crystal & space group & case & theory & result & observed \\
\hline
cubic caesium antimonide & #225 & - & r2SCAN+rVV10 & B$_0$ 13 GPa & - \\
Li2NiFeO4 & C2/c & - & r2SCAN+U & highest magnetic moment on any atom 3.96 μB; μ_0M_s 0.00 T; min(E$_{non}$-FM) − E$_{FM}$ -15 meV per magnetic atom & - \\
monoclinic LaCrSbO$_6$ & #5 & element: Sb & r2SCAN+U & principal component of the electric field gradient at the antimony nucleus 8.88 10²¹ V/m²; antimony quadrupole asymmetry parameter 0.20; ¹²¹Sb quadrupole coupling constant 116.5 MHz; highest nuclear quadrupole resonance frequency of ¹²¹Sb 34.7 MHz & - \\
trigonal Co$_9$Ni$_7$H$_4$ & #164 & - & r²SCAN & average volume per atom 9 Å3/atom & - \\
monoclinic Ba$_2$SrWO$_6$ & #4 & - & HSE & calculated bandgap energy 4.3 eV & - \\
tetragonal Bi$_4$Th$_3$O$_8$S$_4$ & #139 & - & r2SCAN+rVV10 & average volume per atom 18 Å3/atom & - \\
CsCaSb & P4/nmm & - & r²SCAN & ρ 3.74 g cm⁻³; E$_{hull}$ (compound itself excluded from the hull) -116 meV/atom; atomization energy per atom 2.80 eV per atom & - \\
orthorhombic PbIn$_2$Se$_4$ & #66 & - & r2SCAN+rVV10 & ρ 6.28 g cm⁻³; E$_{hull}$ (compound itself excluded from the hull) 15 meV/atom; atomization energy per atom 3.41 eV per atom & - \\
rhombohedral PaMo$_6$S$_8$ & #148 & - & r²SCAN & average volume per atom 18 Å3/atom & - \\
cubic YCu$_3$Ga$_4$O$_{12}$ & #204 & - & r²SCAN & enthalpy of formation -1.8 eV per atom & - \\
TlPO4 & Cmcm & - & HSE & calculated bandgap energy 2.7 eV & - \\
cubic lead monoxide (PbO) & #215 & - & r2SCAN+rVV10 & enthalpy of formation -1.1 eV per atom & PbO (phase not stated): formation enthalpy = -217.86 kJ/mol (298 K) \\
LiBa2PtO6 & Fm-3m & - & r²SCAN & highest magnetic moment on any atom 0.79 μB; μ_0M_s 0.00 T; min(E$_{non}$-FM) − E$_{FM}$ -37 meV per magnetic atom & - \\
orthorhombic ZrTc$_2$Si & #63 & - & r²SCAN & enthalpy of formation -0.6 eV per atom & - \\
monoclinic Li$_2$ZrV$_2$O$_5$ & #15 & - & r²SCAN & ρ 4.96 g cm⁻³; atomization energy per atom 5.93 eV per atom & - \\
orthorhombic PMW (Pb$_2$MgWO$_6$) & #58 & - & r²SCAN & calculated minimum direct energy gap 2.75 eV & - \\